Task: estimate the DFT-r2SCAN result for SnMg (space group Pmmn).
Answer: mean Bader effective charge Q_B of Mg 1.49 e and mean Bader effective charge Q_B of Sn -1.49 e